We ran r2SCAN+rVV10 on Fe₅Si in #164 (under biaxial strain of -1% in the (0001) plane) (remark: doubtful) and found that its volume is 11.2 Å³ per atom.
We ran r²SCAN on CdCu₂GeS₂Te₂ in #42 (+1.5% strain applied along the [001] axis) and found that its energy relative to the unstrained cell is 0.676 meV/atom and its uniaxial stress, positive in tension is 0.655 GPa.
We ran PET-OMat-S (machine-learned potential) on GaNi₅As in #123 and found that its volume is 12.3 Å³ per atom.
We ran r²SCAN on ZnCdHgSe₃ in #44 (remark: without LO-TO splitting) and found that its top optical phonon is 202 cm⁻¹.